{"formula": "tetragonal Al2GaAs3", "sg": "I-4m2", "xc": "DFT (PBEsol)", "a [Å]": 4.026, "c [Å]": 17.02, "crystallographic density Dx [g/cm3]": 4.195, "average nearest-neighbour interatomic distance [Å]": 2.460, "shortest interatomic distance d_min [Å]": 2.458}
{"formula": "Mn2SSe", "sg": "P3m1", "xc": "DFT (PBEsol)", "remark": "not the ground state", "a [Å]": 4.031, "c [Å]": 6.533, "crystallographic density Dx [g/cm3]": 3.990, "average nearest-neighbour interatomic distance [Å]": 2.429, "shortest interatomic distance d_min [Å]": 2.395}
{"formula": "orthorhombic MoFeAs2", "sg": "Pmn2_1", "case": "W substitutional on Mo, 12.5% W", "xc": "DFT (PBE)", "a [Å]": 3.349, "lattice constant b [Å]": 5.816, "c [Å]": 6.342, "average bond length at the dopant site (6 nearest neighbors) [Å]": 2.559, "ΔV_atom/V_atom [%]": 0.108}
{"formula": "ScCoSn", "sg": "Fmmm", "case": "Ni substituting for Co, 12.5% Ni", "xc": "DFT (PBE)", "a [Å]": 5.465, "lattice constant b [Å]": 8.633, "c [Å]": 9.177, "average bond length at the dopant site (10 nearest neighbors) [Å]": 2.725, "ΔV_atom/V_atom [%]": 0.129}